Relaxed structures from a DFT study of SiCl2N(CH3)2 adsorbed on Si/Ti-terminated Ti5Si3(0001)

They can include metastable forms and reference structures, such as a clean host or a free molecule. Learned potentials proposed many of the starting structures, and made any amorphous part.

A slab (C2Cl2H6NSi37Ti54, net moment 0.3 μB), relaxed in rev-vdW-DF2 with the first 48 atoms held:
102
Lattice="12.894 0 0 -6.447 11.1665 0 0 0 25" pbc="T T F"
Si 6.447 0.807 6
Si 2.525 1.458 6
Si 10.369 1.458 6
Ti 0 1.858 6
Ti 4.838 2.793 6
Ti 8.056 2.793 6
Si 0 4.529 6
Si 3.922 5.18 6
Si 8.972 5.18 6
Ti 6.447 5.58 6
Ti -1.609 6.515 6
Ti 1.609 6.515 6
Si 6.447 8.251 6
Si -2.525 8.902 6
Si 2.525 8.902 6
Ti 0 9.303 6
Ti -4.838 10.237 6
Ti 4.838 10.237 6
Ti 4.298 0 7.276
Ti 8.596 0 7.276
Ti -2.149 3.722 7.276
Ti 2.149 3.722 7.276
Ti -4.298 7.444 7.276
Ti 4.298 7.444 7.276
Ti 1.609 0.929 8.552
Ti 11.285 0.929 8.552
Ti 6.447 1.864 8.552
Si 3.922 2.264 8.552
Si 8.972 2.264 8.552
Si 0 2.915 8.552
Ti 4.838 4.651 8.552
Ti 8.056 4.651 8.552
Ti 0 5.586 8.552
Si -2.525 5.987 8.552
Si 2.525 5.987 8.552
Si 6.447 6.637 8.552
Ti -1.609 8.373 8.552
Ti 1.609 8.373 8.552
Ti 6.447 9.308 8.552
Si -3.922 9.709 8.552
Si 3.922 9.709 8.552
Si 0 10.36 8.552
Ti 4.298 0 9.829
Ti 8.596 0 9.829
Ti -2.149 3.722 9.829
Ti 2.149 3.722 9.829
Ti -4.298 7.444 9.829
Ti 4.298 7.444 9.829
Ti 4.865 2.809 11.042
Ti 8.022 2.812 11.036
Ti 6.447 5.541 11.037
Si 6.446 0.774 11.13
Si 2.565 1.481 11.12
Si 10.324 1.484 11.118
Ti -0.002 1.829 11.09
Si 0 4.504 11.075
Si 3.892 5.196 11.132
Si 9 5.196 11.118
Ti -1.577 6.534 11.079
Ti 1.577 6.534 11.071
Si 6.447 8.2 11.118
Si -2.548 8.915 11.076
Si 2.548 8.915 11.076
Ti 0 9.265 11.072
Ti -4.864 10.251 11.088
Ti 4.864 10.253 11.089
Ti -2.119 3.749 12.534
Ti 2.116 3.741 12.535
Ti -4.26 7.455 12.534
Ti 4.266 7.462 12.535
Ti -2.147 11.13 12.534
Ti 2.147 11.13 12.534
Ti 1.601 0.924 13.478
Ti 11.289 0.926 13.47
Si 8.969 2.268 13.536
Ti 0.007 5.561 13.462
Si 6.448 6.634 13.539
Ti -1.629 8.393 13.463
Ti 1.627 8.383 13.461
Ti 6.446 9.315 13.469
Ti 6.44 1.846 13.579
Si 3.915 2.261 13.557
Ti 4.818 4.654 13.579
Ti 8.11 4.682 13.603
Si -0.003 2.872 13.709
Si -2.464 6.021 13.684
Si 2.479 6.014 13.664
Si -3.96 9.728 13.706
Si 3.959 9.73 13.709
Si 0.001 10.305 13.666
Si 6.507 3.756 15.335
N 7.968 4.593 15.943
Cl 6.445 1.781 16.236
H 9.103 2.806 16.202
Cl 4.77 4.697 16.236
H 6.999 6.475 16.205
H 9.986 4.322 16.513
H 8.752 6.471 16.518
C 9.018 3.81 16.634
C 7.822 5.893 16.637
H 8.784 3.721 17.71
H 7.626 5.733 17.712

A slab (C2Cl2H6NSi37Ti54, net moment 1.9 μB), relaxed in rev-vdW-DF2 with the first 48 atoms held:
102
Lattice="12.894 0 0 -6.447 11.1665 0 0 0 25" pbc="T T F"
Si 6.447 0.807 6
Si 2.525 1.458 6
Si 10.369 1.458 6
Ti 0 1.858 6
Ti 4.838 2.793 6
Ti 8.056 2.793 6
Si 0 4.529 6
Si 3.922 5.18 6
Si 8.972 5.18 6
Ti 6.447 5.58 6
Ti -1.609 6.515 6
Ti 1.609 6.515 6
Si 6.447 8.251 6
Si -2.525 8.902 6
Si 2.525 8.902 6
Ti 0 9.303 6
Ti -4.838 10.237 6
Ti 4.838 10.237 6
Ti 4.298 0 7.276
Ti 8.596 0 7.276
Ti -2.149 3.722 7.276
Ti 2.149 3.722 7.276
Ti -4.298 7.444 7.276
Ti 4.298 7.444 7.276
Ti 1.609 0.929 8.552
Ti 11.285 0.929 8.552
Ti 6.447 1.864 8.552
Si 3.922 2.264 8.552
Si 8.972 2.264 8.552
Si 0 2.915 8.552
Ti 4.838 4.651 8.552
Ti 8.056 4.651 8.552
Ti 0 5.586 8.552
Si -2.525 5.987 8.552
Si 2.525 5.987 8.552
Si 6.447 6.637 8.552
Ti -1.609 8.373 8.552
Ti 1.609 8.373 8.552
Ti 6.447 9.308 8.552
Si -3.922 9.709 8.552
Si 3.922 9.709 8.552
Si 0 10.36 8.552
Ti 4.298 0 9.829
Ti 8.596 0 9.829
Ti -2.149 3.722 9.829
Ti 2.149 3.722 9.829
Ti -4.298 7.444 9.829
Ti 4.298 7.444 9.829
Ti 8.004 2.816 11.025
Ti 0.007 9.253 11.026
Ti 4.883 10.267 11.028
Si 2.542 1.478 11.084
Ti -0.007 1.826 11.097
Ti 4.862 2.805 11.105
Si 0.005 4.497 11.091
Si 3.891 5.191 11.09
Si 8.998 5.198 11.079
Ti 6.445 5.559 11.072
Ti -1.591 6.525 11.072
Ti 1.581 6.534 11.099
Si 6.451 8.219 11.083
Si -2.555 8.918 11.085
Ti -4.856 10.249 11.069
Si 6.441 0.76 11.172
Si 10.332 1.486 11.163
Si 2.572 8.918 11.17
Ti 4.245 0.029 12.525
Ti -2.122 3.751 12.528
Ti 4.314 7.404 12.527
Ti 8.593 7.442 12.532
Ti 2.162 11.161 12.504
Ti 2.152 3.721 12.554
Ti 7.999 4.661 13.424
Ti -1.59 8.322 13.429
Ti 6.481 9.343 13.438
Si -0.052 10.301 13.439
Ti 1.604 0.911 13.465
Si 8.919 2.342 13.459
Ti 4.847 4.665 13.472
Ti -0.016 5.595 13.47
Si 4.015 9.703 13.472
Ti 11.197 0.967 13.711
Ti 6.45 1.783 13.713
Si 3.958 2.298 13.714
Si 0.001 2.873 13.682
Si -2.521 5.993 13.674
Si 2.482 6.014 13.684
Si 6.451 6.627 13.683
Ti 1.693 8.446 13.729
Si -3.926 9.708 13.669
Si 8.439 0.119 14.92
N 7.164 1.094 15.821
H -0.689 10.662 16.015
Cl 10.378 0.744 16.093
Cl 1.905 9.235 16.105
H 8.421 2.784 16.189
C 6.123 0.357 16.585
C 7.611 2.227 16.673
H 5.276 1.036 16.768
H 6.758 2.907 16.83
H 6.525 0.01 17.552
H 7.962 1.859 17.653

A slab (C2Cl2H6NSi37Ti54, net moment 3.1 μB), relaxed in rev-vdW-DF2 with the first 48 atoms held:
102
Lattice="12.894 0 0 -6.447 11.1665 0 0 0 25" pbc="T T F"
Si 6.447 0.807 6
Si 2.525 1.458 6
Si 10.369 1.458 6
Ti 0 1.858 6
Ti 4.838 2.793 6
Ti 8.056 2.793 6
Si 0 4.529 6
Si 3.922 5.18 6
Si 8.972 5.18 6
Ti 6.447 5.58 6
Ti -1.609 6.515 6
Ti 1.609 6.515 6
Si 6.447 8.251 6
Si -2.525 8.902 6
Si 2.525 8.902 6
Ti 0 9.303 6
Ti -4.838 10.237 6
Ti 4.838 10.237 6
Ti 4.298 0 7.276
Ti 8.596 0 7.276
Ti -2.149 3.722 7.276
Ti 2.149 3.722 7.276
Ti -4.298 7.444 7.276
Ti 4.298 7.444 7.276
Ti 1.609 0.929 8.552
Ti 11.285 0.929 8.552
Ti 6.447 1.864 8.552
Si 3.922 2.264 8.552
Si 8.972 2.264 8.552
Si 0 2.915 8.552
Ti 4.838 4.651 8.552
Ti 8.056 4.651 8.552
Ti 0 5.586 8.552
Si -2.525 5.987 8.552
Si 2.525 5.987 8.552
Si 6.447 6.637 8.552
Ti -1.609 8.373 8.552
Ti 1.609 8.373 8.552
Ti 6.447 9.308 8.552
Si -3.922 9.709 8.552
Si 3.922 9.709 8.552
Si 0 10.36 8.552
Ti 4.298 0 9.829
Ti 8.596 0 9.829
Ti -2.149 3.722 9.829
Ti 2.149 3.722 9.829
Ti -4.298 7.444 9.829
Ti 4.298 7.444 9.829
Ti -4.885 10.264 11.034
Si 6.45 0.779 11.074
Si 2.554 1.476 11.147
Si 10.332 1.479 11.106
Ti -0.004 1.834 11.055
Ti 4.871 2.813 11.067
Ti 8.02 2.813 11.05
Si 0.001 4.494 11.105
Si 3.895 5.195 11.085
Si 8.997 5.191 11.074
Ti 6.446 5.54 11.066
Ti -1.585 6.538 11.092
Ti 1.582 6.531 11.082
Si 6.446 8.216 11.149
Si -2.581 8.934 11.128
Si 2.556 8.919 11.106
Ti -0.008 9.27 11.091
Ti 4.858 10.254 11.056
Ti 4.341 0.025 12.529
Ti 2.165 3.737 12.54
Ti -2.154 3.75 12.531
Ti 4.293 7.419 12.54
Ti 8.598 7.392 12.528
Ti 2.123 11.158 12.53
Ti 11.36 0.881 13.449
Ti 6.463 1.861 13.451
Ti 8.068 4.64 13.452
Ti 4.816 4.663 13.469
Ti 0.001 5.587 13.472
Ti -1.616 8.377 13.487
Ti 1.604 8.369 13.47
Si -3.916 9.704 13.511
Ti 1.639 0.946 13.635
Si 3.976 2.296 13.648
Si 8.959 2.274 13.594
Si -0.006 2.91 13.62
Si 6.447 6.574 13.646
Ti 6.444 9.271 13.639
Si 3.919 9.709 13.617
Si -2.486 6.005 13.716
Si 2.488 6.006 13.698
Si 0.003 10.318 13.714
Si 12.82 0.017 15.562
H 10.211 1.024 15.627
Cl 1.92 0.829 16.135
Cl 6.744 9.063 16.138
C 10.606 1.248 16.639
H 10.699 2.345 16.735
N 11.854 0.547 16.873
H 9.825 0.894 17.338
C 12.289 0.557 18.261
H -6.162 11.096 18.395
H -0.36 1.579 18.605
H 11.488 0.157 18.907
